Computed values

## Rh₂Ga₃ [P-3m1, #164]
r2SCAN results
ε_2^inter(3 eV): 8.4
ε_2^inter(5 eV): 7.1

## TbB₆ [Pm-3m, #221]
r2SCAN results
G: 92.0 GPa
E: 236 GPa
Poisson's ratio (μ): 0.28
ρ: 5.44 g/cc
B: 182 GPa
A^U: 4.0
measured: density = 5.37 g/cm³ (cubic, theoretical density), bulk modulus = 205 GPa (200 K, from elastic constants)

## MgScS2 [R-3m]
r2SCAN results
wavelength at the reflectance minimum: 560 nm
dip reflectivity R_dip: 10 %

## Zr3Pd2Zn4 [Cccm]
r2SCAN results
real part of the dielectric function at 633 nm: -11
dielectric loss factor ε″ at 633 nm wavelength: 28